Simulation summary

Compound & Space group & System & Functional & Remark & Result \\
\hline
Sr3Bi2O8 & R-3m & - & DFT-PBEsol & - & lowest zone-centre optic mode frequency (negative when imaginary) -125.3 cm⁻¹ \\
CaYB2O6 & R-3 & - & MACE-MPA-0 (machine-learned potential) & - & B$_0$ 88 GPa \\
Pb$_2$MnTeO$_6$ & No. 225 & constrained to the Ba$_2$MnTeO$_6$ lattice & DFT-HSE06 & - & net magnetization 0.50 μB per atom \\
Co4CuAgAl2 & Cmmm & - & EAM (force field) & - & lowest zone-centre optic mode frequency (negative when imaginary) 71.38 cm⁻¹ \\
AgLa$_2$Y & No. 119 & - & DFT-r2SCAN & - & mean atomic volume 29.9 A^3/atom \\
Ca$_2$AgAl$_7$ & No. 115 & - & PET-MAD-S 1.6 (machine-learned potential) & - & Hill shear modulus 30.16 GPa; modulus of elasticity (Hill average) 77.62 GPa; c$_{11}$ 93.03 GPa; c$_{12}$ 34.03 GPa; c$_{13}$ 45.35 GPa; c$_{33}$ 117.0 GPa \\
Sc$_2$MnNbO$_7$ & No. 8 & - & DFT-HSE06 & - & mean atomic volume 13.5 A^3/atom \\
Sr2AsBr & R-3m, #166 & +3.6% biaxial strain in the (0001) plane, other dimensions held & DFT-PBEsol & doubtful & static ε$_r$ 16.2 \\
KAg$_3$ZrSe$_4$ & No. 215 & - & TASK & - & electron effective mass 0.35 m0 \\
rhombohedral ordered GeS$_{0.2}$Se$_{0.2}$Te$_{0.6}$ & R3m, no. 160 & - & DFT-r2SCAN & without LO-TO splitting & top zone-centre optical mode 300 cm⁻¹ \\
Ti$_2$AgCu & No. 99 & - & PET-MAD-S 1.6 (machine-learned potential) & without LO-TO splitting & top zone-centre optical mode 305 cm⁻¹ \\
FeSi-type PdAl & - & +2% equibiaxial strain in (001) & DFT-PBEsol & without LO-TO splitting & top zone-centre optical mode 338 cm⁻¹ \\
BeAg2SiTe4 & I-42m & - & DFT-PBEsol & - & mean atomic volume 27.4 A^3/atom \\
MoIn$_2$SbO$_8$ & No. 65 & - & r2SCAN-L & not the ground state & hole effective mass m$_h$* harmonically averaged over directions 0.957 m0; highest spin magnetic moment among all atomic sites 0.851 μ_B \\
ScNbO$_4$ & No. 216 & - & DFT-HSE06 & - & Poisson's ratio (Hill) 0.423; longitudinal sound velocity v$_l$ (polycrystalline) 7.021 km/s; aggregate shear-wave velocity V$_S$ 2.559 km/s; elastic-constant Debye temperature T$_D$ 284.3 K \\
BeZn$_3$Se$_4$ & No. 6 & - & DFT-r2SCAN & - & d$_{min}$(Zn–first shell) 2.418 Å; longest center-to-vertex distance in the Zn coordination polyhedron 2.483 Å \\